Q: What does r²SCAN give for ZrMo2N4 (Cmc21)?
A: The density is 7.10 g/cm³, the energy above competing phases is -106 meV/atom, the cohesive energy is 6.24 eV/atom and the states at Fermi level is 0.03 per eV per atom.

Task: estimate the r²SCAN result for Ti3CrC (P2/m).
Answer: density 5.00 g/cm³, energy above competing phases 72 meV/atom, cohesive energy 5.41 eV/atom and states at Fermi level 0.80 per eV per atom

Task: estimate the r²SCAN+rVV10 result for LaBi3O6 (I-42m).
Answer: calculated least direct gap 2.92 eV

Task: estimate the r²SCAN+rVV10 result for chalcopyrite CdSnSb2.
Answer: volume 34 Å³ per atom